Calculated properties

1. SiO2 on Si(001) (model 3), Si dangling bond (backed by three Si, a centre of the Pb family) with added O near the interface, 0.9 Å into the Si from interface 1: HSE06 hybrid DFT (remark: one site in one model; the site was built around H, so may be tight; a lower structure may be missing; the passivant also bonds to other atoms; includes a wider rearrangement of the stack; its rebonding leaves an atom further out short of a bond; not checked against measurements) binding energy of O relative to a free O atom (positive if bound), charge state 0 before and after binding 7.38 eV, binding energy of O relative to a free O atom (positive if bound), charge state -1 before and after binding 7.09 eV, E_b vs. free O atom (E_F at Si midgap, positive if bound) 7.38 eV, energy required to remove O as a free atom with E_F at the bottom of the Si conduction band 7.10 eV
2. Ge dangling bond (backed by two Ge and one O) with added O near the interface of GeO2 on Ge(001), 0.8 Å from interface 1 on the Ge side: r2SCAN meta-GGA (remark: one site in one model; the site was built around H, so may be tight; a lower structure may be missing; the passivant also bonds to other atoms; its depth differs with its charge; not checked against measurements) binding energy of O relative to a free O atom (positive if bound), charge state -1 before and after binding 5.23 eV, O binding energy with respect to the isolated atom, Fermi energy at the valence-band edge of Ge (positive if binding is favourable) 5.18 eV, E_b vs. free O atom (E_F at Ge midgap, positive if bound) 5.23 eV, energy required to remove O as a free atom with E_F at the bottom of the Ge conduction band 5.23 eV